According to MACE-MPA-0 (machine-learned potential), RhNi2Al3 (space group P4/mmm) has a lowest zone-centre optic mode frequency (negative when imaginary) of 112.8 cm-1.
According to GGA-PBEsol, monoclinic Ni2VGe (space group P21/m) has a lowest zone-centre optic mode frequency (negative when imaginary) of 67.26 cm-1.
According to PET-OMat-S (machine-learned potential), monoclinic NiNbZrSi2 (space group C2/m) has a lowest zone-centre optic mode frequency (negative when imaginary) of 129.0 cm-1.
At the PET-OMat-S (machine-learned potential) level, NbWAl6 (space group C2/m) shows a lowest zone-centre optic mode frequency (negative when imaginary) of 116.1 cm-1.